Computed values

Formula  Symmetry  System  Method  WF [eV]
NaTaTe2  P63/mmc  (10-13) surface  r2SCAN+rVV10  3.74
MgFe2Ir4Be  I41/amd  (114) surface  DFT-r2SCAN  4.42
FeNi6Si  P4/mmm  (112) surface  DFT-r2SCAN  5.03
MgHf4N2S4  P2/m  (001) surface  DFT-r2SCAN  2.39
Mo3B2  P4/mbm  (201) surface  DFT-r2SCAN  4.69
CsCl-type NiBe  -  (210) surface  DFT-r2SCAN  4.64
LiPt4CuZnAl  P4/mmm  (001) surface  DFT-PBEsol  3.65
Ru14B9  P63/mmc  (0001) surface  DFT-r2SCAN  4.25
ordered YGe0.5Si0.5  P21/m  (21-1) surface  DFT-r2SCAN  3.65
FePd  P4/nmm  (103) surface  DFT-r2SCAN  4.48
Mg4Ag3Tl  P4/mmm  (110) surface  DFT-r2SCAN  3.97
B2 FeCo  -  (110) surface  DFT-r2SCAN  4.92
NiCuZn2  Pmmn  (001) surface, NSP calculation  DFT-r2SCAN  4.69
CaNi6InN2  Fm-3m  (110) surface, NSP calculation  DFT-r2SCAN  3.81
TiTaAl2  I4/mmm  (112) surface  DFT-r2SCAN  4.53
LaRuInH2  P63/mmc  (10-12) surface  DFT-r2SCAN  3.65
NbW3Mo2  Imma  (130) surface  DFT-r2SCAN  4.06
Ni3P  I-4  (130) surface, NSP calculation  DFT-r2SCAN  4.75
TiCo2Ni  P4/mmm  (212) surface  DFT-r2SCAN  4.35
LiIrAl2  Fm-3m  (331) surface  DFT-r2SCAN  4.02
Bi10Se3  R-3m  (0001) surface  r2SCAN+D4  4.06
K2Br  P63/mmc  (0001) surface  r2SCAN+rVV10  2.93
LiTiTa3N5  Cmcm  (010) surface  DFT-r2SCAN  3.69
VNi12CuZn2  P4/mmm  (112) surface  DFT-r2SCAN  4.61